Computed values

hexagonal LuNiAl [P-62m, hexagonal] by r2SCAN meta-GGA -> imaginary part of the dielectric constant due to interband transitions at 0.5 eV 53, imaginary part of the dielectric constant due to interband transitions at 0.75 eV 45, imaginary part of the dielectric constant due to interband transitions at 1 eV 30, imaginary part of the dielectric constant due to interband transitions at 1.25 eV 23, imaginary part of the dielectric constant due to interband transitions at 1.5 eV 15, imaginary part of the dielectric constant due to interband transitions at 2 eV 18
BaNi6Ga12 [R-3m] by r2SCAN meta-GGA -> shortest Ni–Ga distance 2.37 Å, shortest Ba–Ga distance 3.30 Å